DFT results

RPBE with the computational hydrogen electrode run on Rh3Ag/Ir/Ru(0001) at +2% strain finished: overpotential η of oxygen reduction = 1.26 V